{"formula": "Sr3Au4Ge4", "sg": "Immm", "xc": "r2SCAN with the coupling to phonons", "r2SCAN Sommerfeld coefficient [mJ/(mol K²)]": 18.65}